Simulation summary

With DFT (r2SCAN), we obtain for a (112)-oriented Mn2NiBe surface in P4/nmm, tetragonal a work function φ of 4.6 eV.
Calculations on NiCu3Zn2 in Pmmm, orthorhombic with DFT (r2SCAN) yield a density of 8.91 g/cm^3, a formation energy with respect to competing phases of 18 meV per atom, a cohesive energy of 3.33 eV atom⁻¹ and a DOS at E_F of 0.32 per eV per atom.